Simulation summary

r2SCAN+rVV10 with HSE06 band edges predicts that the V2AlC(0001)/B4C(010) interface (remark: this method failed a lab check: a barrier's change between two metals on one substrate) has a Schottky barrier height for electrons of 2.28 eV and a Schottky barrier height for holes of 1.50 eV.
r2SCAN+rVV10 with HSE06 band edges predicts that the Pt2Si(112)/InGaSb2(100) [zincblende (110)] interface (remark: this method failed a lab check: a barrier's change between two metals on one substrate) has a Schottky barrier height for electrons of -0.18 eV and a Schottky barrier height for holes of 0.29 eV.
r2SCAN with HSE06 band edges predicts that the ScNi2/α-Ga2O3(0001) interface (remark: this method failed its lab check) has a Schottky barrier height for electrons of -0.21 eV and a Schottky barrier height for holes of 4.83 eV.
r2SCAN with hybrid band edges predicts that a-Al0.5Hf0.5O1.07N0.46/4H-SiC (remark: a learned potential made the glass; this method failed a lab check: barrier for electrons) has a CBO (insulator minus the semiconductor) of 0.651 eV.
r2SCAN+rVV10 with HSE06 band edges predicts that the V3B2(100)/KBr(100) interface (remark: this method failed a lab check: a barrier's change between two metals on one substrate) has a Schottky barrier height for electrons of 1.00 eV and a Schottky barrier height for holes of 4.52 eV.
r2SCAN with HSE06 band edges predicts that the AuCu/α-Ga2O3(11-20) interface (remark: this method failed its lab check) has a Schottky barrier height for electrons of 1.05 eV and a Schottky barrier height for holes of 3.58 eV.
r2SCAN+rVV10 with HSE06 band edges predicts that the PaN(110)/SrH2(011) interface (remark: this method failed a lab check: a barrier's change between two metals on one substrate) has a Schottky barrier height for electrons of 0.84 eV and a Schottky barrier height for holes of 3.37 eV.
r2SCAN with HSE06 band edges predicts that the ZrZn/InAlAs2(110) interface (remark: this method failed its lab check) has a Schottky barrier height for electrons of 0.31 eV and a Schottky barrier height for holes of 1.05 eV.